DFT results

Calculations on tetragonal FeGa$_2$Al [#113] with r2SCAN yield a formation energy of -0.1 eV/atom. With r2SCAN, we obtain for Mn2CoNi2Si [C2/m] a formation energy of -0.3 eV/atom. Calculations on orthorhombic YCo$_2$Cu$_3$ [#65] with PBEsol yield a formation energy of -0.1 eV/atom. Calculations on monoclinic VBSeS$_3$ [#12] with r2SCAN+rVV10 yield a formation energy of -0.7 eV/atom. With r2SCAN, we obtain for rhombohedral Sc$_2$InN$_2$ [#160] a formation energy of -1.4 eV/atom. Calculations on monoclinic NbMn$_6$Al$_6$Si$_8$ [#5] with r2SCAN yield a formation energy of -0.2 eV/atom. With r2SCAN, we obtain for triclinic Ba$_2$PdMoTe$_4$ [#2] a formation energy of -1.2 eV/atom. Calculations on hexagonal nickel sulphide [#194] with r2SCAN yield a formation energy of -0.5 eV/atom. Experiment gives NiS (millerite, R3m) a formation enthalpy of -82 kJ/mol (298.15 K). With r2SCAN+U, we obtain for cubic Ni$_6$SiO$_8$ [#225] a formation energy of -1.6 eV/atom. With r2SCAN+rVV10, we obtain for tetragonal Zn$_3$CoTe$_4$ [#115] a formation energy of -0.4 eV/atom. Calculations on rhombohedral AlMo(BO$_3$)$_2$ [#155] with r2SCAN+U yield a formation energy of -2.7 eV/atom. Calculations on monoclinic aluminium orthophosphate [#14] with r2SCAN yield a formation energy of -2.8 eV/atom. In the lab, AlPO4 (phase not stated) shows a formation enthalpy of -1733.8 kJ/mol, or -2.9949 eV/atom (single crystal, 298 K). Calculations on orthorhombic Mg$_2$FeInMo$_2$O$_8$ [#44] with r2SCAN+U yield a formation energy of -2.2 eV/atom. With r2SCAN, we obtain for CaMn3Ge [I4/mmm] a formation energy of -0.4 eV/atom. Calculations on monoclinic Cu$_3$Sn$_2$O$_5$ [#12] with r2SCAN+rVV10 yield a formation energy of -1.2 eV/atom. With r2SCAN+rVV10, we obtain for trigonal BeGa$_2$Te$_2$ [#164] a formation energy of -0.3 eV/atom. Calculations on KCd2MnO4(OH)4 [P-1] with r2SCAN yield a formation energy of -1.3 eV/atom. With r2SCAN, we obtain for tetragonal Ti$_{15}$CrAl$_{16}$ [#123] a formation energy of -0.4 eV/atom. With r2SCAN+rVV10, we obtain for orthorhombic CuSn$_2$Bi$_3$ [#44] a formation energy of 0.2 eV/atom. With r2SCAN, we obtain for orthorhombic CaMgRh$_2$O$_5$ [#55] a formation energy of -1.9 eV/atom. Calculations on trigonal CaZr$_5$C$_3$ [#164] with r2SCAN yield a formation energy of -0.7 eV/atom. Calculations on monoclinic Ga$_3$N$_2$ [#6] with r2SCAN yield a formation energy of -0.5 eV/atom. Calculations on orthorhombic NiIr$_2$O$_5$ [#63] with r2SCAN+U yield a formation energy of -0.8 eV/atom. Calculations on SrMn(CO3)2 [P312] with r2SCAN+U yield a formation energy of -2.2 eV/atom. Calculations on TiTcO4 [I41md] with r2SCAN yield a formation energy of -2.5 eV/atom. Calculations on monoclinic Co$_2$ZrSe$_3$ [#11] with r2SCAN+rVV10 yield a formation energy of -0.8 eV/atom. With r2SCAN, we obtain for SrRu2O4 [P-1] a formation energy of -1.6 eV/atom. With r2SCAN, we obtain for AlMo3O6 [P-1] a formation energy of -2.1 eV/atom. With r2SCAN+U, we obtain for orthorhombic Sr$_8$Ni$_4$O$_{15}$ [#47] a formation energy of -2.2 eV/atom. With HSE06, we obtain for Mn2GeWO6 [P-1] a formation energy of -1.8 eV/atom. Calculations on orthorhombic In$_2$SiS$_5$ [#36] with r2SCAN+rVV10 yield a formation energy of -0.7 eV/atom. With r2SCAN, we obtain for orthorhombic Ti$_5$Ge [#63] a formation energy of -0.3 eV/atom.